[r²SCAN+rVV10 on rescaled r²SCAN geometries] TiAl (P4/mmm), P migration by the interstitial mechanism (remark: not checked against measurements; run without spin, though r2SCAN would give the crystal moments): migration barrier for diffusion in three dimensions (without zero-point energy) = 1.73 eV, migration barrier for diffusion in three dimensions (with zero-point energy from r2SCAN) = 1.69 eV
[RPBE//rev-vdW-DF2] elementary step *SiH → *H + *Si on Mo(321): activation barrier from the adsorbed reactant = 0.03 eV
[r²SCAN+rVV10] O vacancy with added 2 H near the interface of amorphous HfO2 on monolayer WSe2, a-HfO2 side of interface 1, d = 2.0 Å (remark: one site in one model; the defect moves or rebonds away from this site; includes a wider rearrangement of the stack; a lower structure may be missing; the passivant doesn't stay bonded at the defect; a nearby site is lower; a lower state of another sort isn't counted; an unsure charge correction; not checked against measurements): binding energy (positive if bound) relative to 2 separate atoms of interstitial H 5.3 Å into the amorphous HfO2 (Fermi level at the VBM of monolayer WSe2) = 0.44 eV
[DFT (PBEsol)] single Ru adatom on the hcp Ru (10-10) surface, in a larger cell of 165 sites, ideal cut, lowest-energy termination (remark: not checked against measurements): formation energy (against the bulk) = 0.88 eV
[LAK on r²SCAN geometries] InGaZnO4 in the amorphous state, O atom (bonded to 1 In and 2 Zn; 3.40 Å from the defect) at an O vacancy (charge 0; the missing O was bonded to 2 In and 1 Zn; nearest metals Zn at 1.7 Å, In at 1.8 Å, In at 2.2 Å, Zn at 2.7 Å and Zn at 3.1 Å) (remark: such values missed their lab check; a learned potential made the glass): quadrupole coupling C_Q of ¹⁷O = 4.18 MHz
[transition-state theory on optB88-vdW//r²SCAN+rVV10] clean Pt(111), acetylacetone (enol) adsorbed, 1.07 nm² supercell, gas pressure 10 Pa (remark: not checked against measurements; its electronic state is in doubt): log10 of the equilibrium fractional coverage by the intact molecule, ignoring reactions (250 °C) = -4.6
[DFT (r2SCAN)] nitrogen-on-oxygen substitutional defect in amorphous indium-gallium-zinc oxide (In:Ga:Zn molar ratio of 2:1:1), charge +1, as N bonded to an O, with O bonded to Ga at 1.94 Å, Zn at 2.00 Å, In at 2.32 Å, and N bonded to Ga at 1.91 Å, In at 2.05 Å (remark: a learned potential made the glass): O-N bond length = 1.541 Å, highest harmonic wavenumber of the defect's atoms, with the host held = 761 cm-1, Bader charge of that O = -0.94 e, Bader charge of that N = -0.83 e
[r²SCAN with HSE06 band edges] trigonal yttrium oxyfluoride, Zn interstitial (remark: a lower state may be missing): zero phonon line (hole capture at charge 0) = 4.17 eV, relaxation energy (hole capture at charge 0) = 1.39 eV, mean phonon energy (hole capture at charge 0) = 58 meV, lower bound on the Huang Rhys factor (hole capture at charge 0) = 24.1, classical barrier to nonradiative capture (hole capture at charge 0) = 1.39 eV, emission width at 300 K (hole capture at charge 0) = 0.74 eV
[rev-vdW-DF2] *CHCHCHCCCHO + *O → *CCHCHCCCHO + *OH on Rh(211) (remark: this method missed its lab check): activation barrier from the separately adsorbed reactants = 1.22 eV
[a collision-limit estimate on PBE0-D3(BJ)] gas-phase reaction AuMe(vtms) → AuMe + SiMe3(vinyl), vtms: vinyltrimethylsilane (remark: not checked against measurements): log10 of an upper bound on the high-pressure rate constant in s⁻¹ (200 °C) = 3.4, log10 of an upper bound on the high-pressure rate constant in s⁻¹ (300 °C) = 6.0, log10 of an upper bound on the high-pressure rate constant in s⁻¹ (400 °C) = 7.7
[r²SCAN ΔSCF on r²SCAN+rVV10 geometries] Ir(111) with one fcc-bound O atom per four top-layer Ir atoms (2×2 periodicity), N atom (bonded to 2 C and Zr, and to Ir of the surface; one of 2 alike) of intact adsorbed Zr(NMe2)4, θ = 0.98 nm⁻² (remark: not checked against measurements): core-level N 1s binding-energy shift (relative to N bonded to 2 C and Zr in gaseous Zr(NMe2)4, after adding the adsorbate-free surface's work function) = 0.57 eV, initial-state part of the N 1s shift (relative to N bonded to 2 C and Zr in gaseous Zr(NMe2)4, after adding the adsorbate-free surface's work function) = 2.98 eV, final-state (screening) part of the N 1s shift (relative to N bonded to 2 C and Zr in gaseous Zr(NMe2)4, after adding the adsorbate-free surface's work function) = -2.41 eV
[HSE06-D3(BJ)//r²SCAN+rVV10 with a ωB97M-V cluster correction] hydroxylated α-cristobalite SiO2(101) (4.9 OH/nm², single silanols), etch step (*O)3SiBr + HF(g) + H2O(g) → (*O)2SiBrF + *OH + H2O(g) (HF breaking the Si-O back bond, with H2O as the proton's relay), 1.63 nm² surface cell (remark: not checked against measurements): co-adsorption energy of both molecules before reaction (negative if bound) = -1.25 eV, reaction energy (from the separated reactants to the separated products) = 0.70 eV, reaction energy (from the separated reactants to the adsorbed products, before desorption) = 0.01 eV
[rev-vdW-DF2//r²SCAN+rVV10] H-covered InP(001)-2×2, reaction SiH4(g) + H* → SiH3* + H2(g) (exchange with a surface group; the molecule's H atom bonds to the surface group's H atom, and the rest of the molecule stays on the surface) at a surface P atom, one H adsorbed on each dimer, 1.39 nm² slab cell (remark: not checked against measurements): adsorption energy before reaction (negative if bound) = -0.26 eV, reaction energy (from the separated reactants to the separated products) = 0.22 eV, reaction energy (from the separated reactants to the adsorbed products, before desorption) = 0.18 eV, desorption energy of the gaseous product = 0.04 eV
[RPBE//rev-vdW-DF2] surface reaction SiI2N(C(CH3)(NCH(CH3)2))(CH(CH3)2)(ads) → SiIN(C(CH3)(NCH(CH3)2))(CH(CH3)2)(ads) + I(ads) on NiSi2(111) (Si termination) (remark: not checked against measurements): reaction energy (each species adsorbed separately) = -0.71 eV
[hybrid DFT (HSE06)] an O vacancy near the interface of monoclinic HfO2(001) on amorphous SiO2, 0.6 Å into the amorphous SiO2 from interface 1, at a site bonded to 1 Hf + 1 Si (remark: one site in one model; this method missed its lab check): transition level above valence band of monoclinic HfO2 (+2/0) = 4.13 eV, transition level below conduction band of monoclinic HfO2 (+2/0) = 1.55 eV, transition level above valence band of amorphous SiO2 (+2/0) = 4.67 eV, transition level below conduction band of amorphous SiO2 (+2/0) = 2.80 eV, transition level above valence band of monoclinic HfO2 (0/-1) = 5.54 eV, transition level below conduction band of monoclinic HfO2 (0/-1) = 0.14 eV
[hybrid DFT (HSE06)] Ti-for-Hf substitution in the TiN(001)/a-HfO2/TiN(001) stack (excess O: 5.2 nm⁻²), d = 2.6 Å from the electrode's outermost plane, interface 1, 1 N + 7 O coordination, 8.6×10¹³ cm^-2 (remark: one site in one model; a hybrid's energy for a metal is a doubtful reference; not checked against measurements): formation energy at the electrode's Fermi level (against hcp Ti and hcp Hf) = 1.70 eV
[DFT (r2SCAN)] ferroelectric LiNbO3 (R3c), interstitial Mo (remark: the spin is unsure; a lower state may be missing): unpaired electrons (charge 0) = 0.0
[r²SCAN+rVV10//rev-vdW-DF2] the reaction Sc(CH3CH(CH2)CH3)I2* → Sc(CH3C(CH2)CH3)I2* + H* on Al/Sc-terminated Al3Sc(111) (remark: this method puts whole depositions too far uphill): reaction energy (each species adsorbed separately) = -0.03 eV
[DFT (r2SCAN)] a-InGaZnO (In:Ga:Zn = 1:1:4), O atom (bonded to 1 In, 1 Ga and 1 Zn; 3.09 Å from the defect) at interstitial H (charge -1; as H on metal; nearest metals Zn at 1.7 Å, In at 2.0 Å, Zn at 2.4 Å, Zn at 3.1 Å and Ga at 3.3 Å) (remark: not checked against measurements; a learned potential made the glass; usually not the lowest form at this charge; without the cell's charged background, about 0.2 eV higher per unit of positive charge; with the core hole its sign may differ): initial-state O 1s binding-energy shift (relative to its element's mean in the defect-free film) = -0.38 eV, initial-state O 1s binding-energy shift (relative to the same atom without the defect) = 0.07 eV
[binary-encounter-Bethe (BEB) theory on Hartree-Fock orbitals with an ωB97M-V threshold] gaseous Co(MeCp), name: (methylcyclopentadienyl)cobalt (remark: not checked against measurements; Hartree-Fock's electronic state may differ from DFT's): total electron-impact ionization cross section at 8 eV = 0.252 Å², total electron-impact ionization cross section at 10 eV = 1.06 Å², total electron-impact ionization cross section at 12 eV = 1.88 Å², total electron-impact ionization cross section at 15 eV = 3.37 Å², total electron-impact ionization cross section at 20 eV = 6.58 Å², total electron-impact ionization cross section at 30 eV = 11.5 Å²
[r²SCAN+rVV10] Hf0.5Zr0.5O2 in the tetragonal P42/nmc structure with Co replacing 3.12% of the cations, charge-balanced by vacancies on 1.56% of the O sites, σ = 0, single SQS configuration, Zr16Hf15CoO63: density = 8.134 g/cm³
[rev-vdW-DF2] SiBr4(ads) on TiSi(210) (Si-term., b < c < a) (remark: this method missed its lab check): adsorption energy (negative if bound) = -0.78 eV, formation energy (against HBr(g), SiH4(g) and H2(g)) = -3.78 eV
[LDA on r²SCAN+rVV10 geometries] a free-standing (011) film of 6 cation layers cut from polar orthorhombic (Pca21) HfO2, polar axis c, bare (remark: not checked against measurements; includes the effect of the field from its faces' net charge; it may have no barrier to the lower form; only metastable): excess energy per surface area (mean of both faces, relative to the crystal) = 2.090 J/m², energy relative to the bulk monoclinic (P21/c) phase = 856.2 meV per cation
[DFT (r2SCAN)] a-InGaZnO (In:Ga:Zn = 1:3:6), Zn atom (bonded to 4 O at 1.95 to 2.03 Å), defect-free, melt-quenched sample 3 (remark: such values missed their lab check; a learned potential made the glass): quadrupole coupling C_Q of ⁶⁷Zn = 15.8 MHz, field-gradient asymmetry η = 0.18
[ωB97M-V//r²SCAN+rVV10] amorphous Al2O3 film surface with an areal OH density of 7.2/nm², reaction Mo(CO)6 → Mo(CO)5* + CO at a full inhibitor layer of ethanethiol (bound by EtSH + OH* → C2H5S* + H2O; 4.5 per nm²), less one molecule per cell,, 1.11 nm² supercell (remark: not checked against measurements; one patch of a glass that a learned potential made; the slab has a lower form): transition-state energy (relative to the separated reactants) = 0.51 eV, activation barrier (from the adsorbed state) = 1.26 eV, reaction energy (from the separated reactants to the adsorbed products) = 0.09 eV, reaction energy (from the separated reactants to the separated products) = 0.10 eV
[a collision-limit estimate on PBE0-D3(BJ)] gas-phase reaction BMe2(OMe) → BMe(OMe) + Me (remark: not checked against measurements): log10 of an upper bound on the high-pressure rate constant in s⁻¹ (200 °C) = -27.4, log10 of an upper bound on the high-pressure rate constant in s⁻¹ (300 °C) = -19.4, log10 of an upper bound on the high-pressure rate constant in s⁻¹ (400 °C) = -13.7
[LAK on r²SCAN geometries] amorphous In-Zn-O with In:Zn = 1:5, O atom (bonded to 4 Zn at 1.98 to 2.06 Å), defect-free, melt-quenched sample 1 (remark: such values missed their lab check; a learned potential made the glass): quadrupole coupling C_Q of ¹⁷O = -2.17 MHz
[PBE0-D3(BJ)] gas-phase reaction PH3 + HF → PH2F + H2: magnitude of the transition state's imaginary frequency = 1339 cm-1, F-H distance in the transition state (breaking bond) = 1.293 Å, P-H distance in the transition state (breaking bond) = 1.738 Å, H-H distance in the transition state (forming bond) = 0.905 Å, P-F distance in the transition state (forming bond) = 1.963 Å
[TASK on r²SCAN geometries] InAs (F-43m) with S on 3.7% of the As sites (6.6×10²⁰ cm⁻³), periodic array of neutral dopants, at the undoped r2SCAN+rVV10 lattice, no spin-orbit coupling (remark: the same calculation in HSE06 missed its lab check; the Fermi level is uncertain; the sampled k-points may miss some valleys): Fermi level above the valence band edge = 1.909 eV, rise of the absorption edge = 1.374 eV
[r²SCAN+rVV10] AbA BcB CbC BcB polytype of 4-layer MoSe2, registry given bottom first, anions in caps (remark: not checked against measurements): valence band maximum relative to the vacuum above (at Γ) = -5.256 eV, share of the valence band maximum on layer 1 from the bottom = 8 %, share of the valence band maximum on layer 2 from the bottom = 40 %, share of the valence band maximum on layer 3 from the bottom = 42 %, share of the valence band maximum on layer 4 from the bottom = 10 %, conduction band minimum relative to the vacuum above (at 0.56 of the way from Γ to K) = -4.136 eV
[ωB97M-V/SMD//B3LYP-D4] aqueous-phase rupture of the Si–O linkage by HF in SiF3-OAs(OH)2 (a cluster mimicking oxide doped with arsenic), microsolvated by 3 extra waters, 1 mol/L etchant, associative route (remark: this method missed its lab check): Gibbs energy of the reactant complex relative to the separated reactants (25 °C) = 22.4 kJ/mol, Gibbs energy of the first transition state relative to the separated reactants (Si-F forms and H transfer, 25 °C) = 43.1 kJ/mol, Gibbs energy of the first intermediate relative to the separated reactants (adduct, 25 °C) = -5.2 kJ/mol, Gibbs energy of the second transition state relative to the separated reactants (Si-O forms, 25 °C) = 24.7 kJ/mol, Gibbs energy of the second intermediate relative to the separated reactants (adduct, 25 °C) = 9.8 kJ/mol, Gibbs energy of the third intermediate relative to the separated reactants (adduct, 25 °C) = -9.7 kJ/mol
[DFT (r2SCAN)] amorphous In-Ga-O with In:Ga = 1:1, Ga atom (bonded to 4 O at 1.83 to 1.90 Å) (the higher in coupling of 2 such), defect-free, melt-quenched sample 3 (remark: such values missed their lab check; a learned potential made the glass): quadrupole coupling C_Q of ⁷¹Ga = 17.3 MHz, field-gradient asymmetry η = 0.60